Q: What does r²SCAN+rVV10 give for tetragonal ordered Sr0.5Ca0.5ClF in P4/nmm?
A: The magnetic moment is 0.00 μB/atom.

Task: estimate the r²SCAN result for ScCu4Sn in F-43m.
Answer: magnetic moment 0.00 μB/atom

Task: estimate the r²SCAN result for orthorhombic Ho3Ni2Si3 in Cmcm (remark: 4f moments left out).
Answer: magnetic moment 0.00 μB/atom

Q: What does PBE0 give for orthorhombic Ba5(BO3)3Cl in C222_1?
A: The magnetic moment is 0.00 μB/atom.

Task: estimate the r²SCAN result for G-phase Sc6Co16Si7.
Answer: magnetic moment 0.00 μB/atom

Task: estimate the r²SCAN result for orthorhombic Y11Rh4In9 in Cmmm.
Answer: magnetic moment 0.00 μB/atom

Q: What does r²SCAN give for chalcopyrite NaPN2 in I-42d?
A: The magnetic moment is 0.00 μB/atom.

Task: estimate the r²SCAN result for tetragonal Ni3Cu2Ga in P4/mmm.
Answer: magnetic moment 0.00 μB/atom

Q: What does HSE06 give for tetragonal AgCuGa2Se4 in I-42m?
A: The magnetic moment is 0.00 μB/atom.

Q: What does r²SCAN+U give for monoclinic Li4Ni3Sn3Sb2O16 in Cm?
A: The magnetic moment is 0.00 μB/atom.

Q: What does r²SCAN give for monoclinic Sr4GeBr4 in C2/m?
A: The magnetic moment is 0.00 μB/atom.

Task: estimate the r²SCAN+U result for triclinic Fe6Ti4O15 in P-1 (remark: the magnetic order is undecided).
Answer: magnetic moment 0.64 μB/atom